Simulation summary

Crystal; Space group; Method; Plasma frequency [eV]; rms band velocity at the Fermi level [×10⁵ m/s]; ρλ [×10⁻¹⁶ Ω m²]; Lowest Drude plasma frequency [eV]; ħω_p (max) [eV]; Best-axis ρλ [×10⁻¹⁶ Ω m²]
europium uranium oxide Eu3UO6; R-3, No. 148; r2SCAN meta-GGA; 0.30; 0.22; 132; 0.28; 0.31; 126